Calculated properties

At the r2SCAN level, missing O atom with 2 F atoms added, near the boundary of amorphous HfO2 on amorphous In2O3 (6.5 Å into the amorphous In2O3 from interface 1) (remark: one site in one model; shallow levels aren't counted) shows a preferred charge state for a Fermi level at the valence band top of amorphous In2O3 of 1 e and a defect charge state with the Fermi level at the conduction band edge of amorphous In2O3 of 0.00 e.